Calculated properties

We ran r²SCAN on a neutral Cu monovacancy (V_Cu) in Sr2Pd4CuSb3 (P-4m2) (Cu-rich conditions) and found that its E_form is 0.13 eV.

We ran r²SCAN on a neutral Ti monovacancy (V_Ti) in LaTi2Al20 (Fd-3m) (Ti-rich conditions) and found that its E_form is 2.81 eV.

We ran r²SCAN on a neutral O vacancy in two-layer pseudowollastonite (CaSiO3) (C2/c) (site 8f at 0.11 0.31 0.75, O-rich) and found that its E_form is 5.59 eV.

When a neutral S monovacancy (V_S) in SnSeS (P63mc) (S-rich conditions) is calculated with r2SCAN+rVV10, the E_form is 1.98 eV.